Simulation summary

Calculations on ZrRuSi [Imm2] with LAK (remark: doubtful: it includes the strain energy of another functional's geometry) yield an energy of formation of -0.68 eV per atom.

With DFT-r2SCAN, we obtain for V$_3$Zn [Pm-3m] a volume of 13.4 Å³ per atom.

With DFT (LDA), we obtain for La$_2$YO$_2$ [I4/mmm] a volume of 26.8 Å³ per atom.

Calculations on CaInBr3 [R3m] with DFT-PBEsol yield a mean electron mass of 0.61 electron masses.

Calculations on Hf$_4$Pd [I4/mmm] with MACE-MPA-0 (machine-learned potential) yield a volume of 20.6 Å³ per atom.

With DFT-r2SCAN, we obtain for Pd4In3Sn2Sb [P3m1] a volume of 21.4 Å³ per atom.

With DFT (LDA), we obtain for YScCu$_2$O$_2$Se$_2$ [P4mm] a calculated smallest direct gap of 1.072 eV.

With DFT-r2SCAN, we obtain for In$_4$SbAs$_3$Sn$_4$S$_4$ [R3m] a density of states within about 0.4 eV of the Fermi level of 0.117 states/eV per atom.